A15 HgZr$_{3}$ | r2SCAN meta-GGA | V$_{zz}$(Zr): 9.95 ×10²¹ V/m² | Zr-site field-gradient asymmetry parameter: 0.00 | abs(C$_{Q}$) for Zr: 42.3 MHz | highest zero-field quadrupole resonance frequency of the Zr nuclei: 12.7 MHz | V$_{zz}$(Hg): 0.00 ×10²¹ V/m²